Computed values

* δ′-NbN (space group P63/mmc): PET-OMat-S (machine-learned potential) (remark: without LO-TO splitting) ω_max(Γ) 512 1/cm
* trigonal CV₂ (space group P-3m1, No. 164): r2SCAN (remark: without LO-TO splitting) ω_max(Γ) 685 1/cm